Calculated properties

When an In atom (bonded to 6 O at 2.12 to 2.35 Å) in amorphous In-Ga-Zn oxide (In:Ga:Zn = 2:1:2) (defect-free, quenched sample 2) is calculated with DFT-r2SCAN (remark: such values missed their lab check, which had only other elements; a learned potential made the glass), the quadrupole coupling C_Q of ¹¹⁵In is 166 MHz and the field-gradient asymmetry η is 0.89.

We ran r2SCAN+rVV10 on imidazole adsorbed on bare Cu2O(111) (associative (non-dissociative) adsorption at 0.81 nm⁻²) and found that its net Bader charge on the adsorbate is 0.13 e and its vacuum level shift on adsorption is -1.57 eV.